When InSnSb (R3m, no. 160) is calculated with DFT-r2SCAN, the length of lattice vector a is 4.287 Å, the c is 33.73 Å, the theoretical density is 6.593 g cm⁻³, the average nearest-neighbor distance is 3.032 Å and the shortest interatomic distance is 2.968 Å.
We ran DFT-r2SCAN on a niobium atom occupying a titanium lattice site (NbTi) in Ti2Rh (I4/mmm, no. 139) (Nb doping level: 5.56%) and found that its length of lattice vector a is 3.054 Å, its c is 9.835 Å, its mean dopant–neighbour distance over the 14 closest atoms is 2.906 Å and its ΔV/V (per-atom volumes) is 0.540 %.